First-principles data

crystal; system; method; result
[Ce(C2H4NO2)2(H2O)5]+ in aqueous media; "tricapped trigonal prismatic, doublet, ligand bound by 2 amine N and 2 carboxyl O; ligand, in any protonation state: glycinate"; B3LYP-D4/C-PCM with 12 explicit outer waters; "mean Ce–O_carboxyl distance 2.534 Å; average Ce–N(amine) bond length 2.712 Å; average Ce–Ow bond distance 2.627 Å; hydrogen-bond number NHB (donor: solute, acceptor: outer waters) 10; number of H-bonds accepted from outer-shell waters 8"
[Ce(C2H5NO2)(OH)(H2O)5]³⁺(aq); "dodecahedral, singlet, ligand bound by 2 carboxyl O, protonated at amine N; ligand, in any protonation state: glycinate"; B3LYP-D4/C-PCM with 12 explicit outer waters; "mean Ce–O_carboxyl distance 2.569 Å; average cerium–hydroxide bond distance 2.041 Å; average Ce–Ow bond distance 2.476 Å; hydrogen-bond number NHB (donor: solute, acceptor: outer waters) 14; number of H-bonds accepted from outer-shell waters 4"